## B2Mo3 [P4/mbm]
r²SCAN results
mean linear CTE at 300 K: 6.0 ppm/°C
mean CLTE, 300 K to 1000 K: 7.1 ppm/°C
coefficient of thermal expansion at 300 K in the full quasiharmonic approximation: 6.2 ppm/°C
electronic contribution to the thermal expansion coefficient: 0.1 ppm/°C
Grüneisen parameter γ at 300 K: 1.89
thermal pressure coefficient at 300 K: 5.6 MPa/K